Calculated properties

DFT (PBEsol) gives monoclinic YAlSi2O7 in No. 5 a mean electron mass of 0.48 electron masses.